Compound & Space group & Functional & Remark & Result \\
\hline
BiReO5 & P-1 & r2SCAN+rVV10 & - & E$_{compound}$ − E$_{competing}$ phases 9 meV atom⁻¹ \\
Ga$_{4}$Ti$_{7}$O$_{16}$ & R-3m, no. 166 & r²SCAN & - & E$_{compound}$ − E$_{competing}$ phases 109 meV atom⁻¹; DOS at the Fermi level 0.15 per eV per atom \\
PdInTe$_{4}$ & C2/c, no. 15 & r2SCAN+rVV10 & - & E$_{compound}$ − E$_{competing}$ phases 50 meV atom⁻¹; DOS at the Fermi level 0.41 per eV per atom \\
Na$_{3}$SbO & Cmc2$_{1}$, no. 36 & r2SCAN+rVV10 & - & E$_{compound}$ − E$_{competing}$ phases 37 meV atom⁻¹ \\
Nb2Co3Ge & P63/mmc & r²SCAN & - & E$_{compound}$ − E$_{competing}$ phases 53 meV atom⁻¹; DOS at the Fermi level 0.63 per eV per atom \\
Pb$_{2}$SF$_{2}$ & I4/mmm, no. 139 & r2SCAN+rVV10 & - & E$_{compound}$ − E$_{competing}$ phases 89 meV atom⁻¹ \\
AuV$_{2}$O$_{6}$ & P-1, no. 2 & r2SCAN+U & with spin-orbit coupling & E$_{compound}$ − E$_{competing}$ phases 41 meV atom⁻¹ \\
BaBe(PO$_{4}$)F & P2$_{1}$/c, no. 14 & r²SCAN & - & E$_{compound}$ − E$_{competing}$ phases 32 meV atom⁻¹ \\
MgIn$_{10}$Se$_{8}$S$_{8}$ & R-3m, no. 166 & r2SCAN+rVV10 & - & E$_{compound}$ − E$_{competing}$ phases 30 meV atom⁻¹ \\
AgCu2O4 & C2/m & r²SCAN & - & E$_{compound}$ − E$_{competing}$ phases 67 meV atom⁻¹; DOS at the Fermi level 0.33 per eV per atom \\
LaBiOS2 & P21/m & r2SCAN+D4 & - & E$_{compound}$ − E$_{competing}$ phases -5 meV atom⁻¹ \\
TiSi$_{39}$C$_{40}$ & Pm, no. 6 & r²SCAN & - & E$_{compound}$ − E$_{competing}$ phases 30 meV atom⁻¹ \\
Sr$_{2}$CuH$_{5}$ & Ama2, no. 40 & r2SCAN+rVV10 & - & E$_{compound}$ − E$_{competing}$ phases -12 meV atom⁻¹ \\
Na5Li(C2O4)3 & P-1 & r2SCAN+rVV10 & - & E$_{compound}$ − E$_{competing}$ phases 37 meV atom⁻¹ \\
Ag$_{7}$CrO$_{12}$ & F-43m, no. 216 & r²SCAN & - & E$_{compound}$ − E$_{competing}$ phases 72 meV atom⁻¹; DOS at the Fermi level 0.28 per eV per atom \\
Cs2Au & P42/mnm & r²SCAN & with spin-orbit coupling & E$_{compound}$ − E$_{competing}$ phases 46 meV atom⁻¹ \\